Crystal  Symmetry  Case  measured  Method  Remark  Electron effective mass m* [m_e]
Al3PAs2  No. 44  -  -  DFT (r2SCAN)  doubtful  0.32
ScAl3N4  Cm  -  -  DFT (LDA)  doubtful  1.07
Ge2ZrHfO6  No. 25  -  -  optB88-vdW  -  0.53
YLuSi2O7  No. 5  -  -  DFT (r2SCAN)  -  0.51
Zr3SiO8  No. 47  -  -  LAK  -  0.92
Ti3GeO8  No. 156  (11-20) biaxial strain, ε = +2%  -  DFT-PBEsol  -  1.35
6H-SiC  -  +1% [11-20] uniaxial strain  unstrained SiC (6H, P63mc): electron mass 0.69 m_e  AM05  doubtful: the k-points may have missed a band edge, or a crossing of bands  0.49
Li2TaNbO6  Cm  -  -  DFT-PBE  doubtful  0.88
MgScYO4  Aem2  at 3 GPa  -  DFT-PBE  -  1.13
WMoS4  No. 187  -  -  DFT (LDA)  -  0.53
GaB3N3P  No. 25  -  -  vdW-DF-cx  -  0.54
Li2SrTaNbO7  No. 63  -  -  DFT-PBE  -  0.43
CsTlTiF6  No. 156  -  -  DFT-PBEsol  doubtful  6.97
La2Zr2O7  No. 227  -1.6% [001] uniaxial strain  -  DFT (LDA)  -  0.87
Ga2AlN3  Cmc21  -1.6% biaxial strain in the (001) plane  -  DFT-PBEsol  -  0.24
MgGeO2  No. 129  -  -  vdW-DF-cx  -  0.45
LaLuO3  No. 167  -  -  DFT-PBE  doubtful  0.64
TiSi2O6  C2  -  -  DFT-PBEsol  doubtful  5.79
K2SbNbO6  Pmm2  -  -  DFT-PBEsol  -  0.25
h-BN  P63/mmc  +1.5% uniaxial strain along [0001], other dimensions held  -  DFT (LDA)  -  0.53
MgCdS2  R-3m  -0.8% uniaxial strain along [11-20]  -  DFT-PBE  doubtful  0.29
Hf3ZrO8  P-4m2  +2.4% biaxial strain in the (001) plane, other dimensions held  -  DFT-PBE  -  0.98
CdHgZn2S4  No. 156  at 4 GPa  -  DFT-PBE  -  0.12
CsCu3S2  No. 164  -1.5% [1-100] uniaxial strain  -  WC  doubtful  0.47